Simulation summary

B5Al3N4As4 (space group R3m, No. 160)
functional: DFT-r2SCAN
average DOS within approximately ±0.4 eV of the Fermi level: 0.138 states/eV per atom